DFT results

Task: estimate the DFT-HSE06 result for interstitial oxygen near the interfaces of SiO2 with the two polar faces of Al0.25Ga0.75N (0.5 Å into the amorphous SiO2 from interface 2, the N face, (000-1), of Al0.25Ga0.75N against SiO2, bonded to 1 Ga + 1 Si at charge +2, bonded to 1 Ga + 1 Si at charge -2) (remark: one site in one model; includes a wider rearrangement of the stack; the defect moves or rebonds away from this site; not converged with the cell's size; this method missed its lab check).
Answer: U_eff = E(q+1) + E(q−1) − 2E(q) at q = +1 0.60 eV

Task: estimate the DFT-r2SCAN result for C on Si's site near the interface of nitrided SiO2 on the polar faces of 4H-SiC (1.1 Å into the 4H-SiC from interface 2, the C face, (000-1), of 4H-SiC against nitrided SiO2, at a site bonded to 2 C + 2 N) (remark: one site in one model; includes a wider rearrangement of the stack; its rebonding leaves an atom further out short of a bond; not converged with the cell's size; the same calculation in HSE06 missed its lab check).
Answer: U_eff = E(q+1) + E(q−1) − 2E(q) at q = +1 0.28 eV